MgZnO2 (Pmc21) with Al replacing 12.5% of the Zn atoms, i.e. 2.6×10²¹ Al atoms per cm³, ordered alloy, periodic array of neutral dopants, at the undoped r2SCAN lattice, no spin-orbit coupling; HSE06 on r2SCAN geometries (remark: this method missed its lab check); E_F − E_VBM 5.273 eV; doping-induced increase in optical bandgap 1.457 eV; m*_opt (electrons) 0.554 mₑ; Drude plasma frequency 2.57 eV
AlP (F-43m) with Ge replacing 3.12% of the Al atoms (7.6×10²⁰ cm⁻³), periodic array of neutral dopants, at the undoped r2SCAN lattice, no spin-orbit coupling; LAK on r2SCAN geometries (remark: the same calculation in HSE06 missed its lab check; the band is ill-defined, so it's taken as rigid; dopant states pin the Fermi level, so the carrier count is an estimate); E_F − E_VBM 2.527 eV